crystal, symmetry, theory, remark, mixing energy relative to InGa4N5 and InB4N5 in the Cm structure [meV/atom]
InGa2B2N5, P1, vdW-DF-cx, doubtful: it includes the strain energy of another functional's geometry, 87.29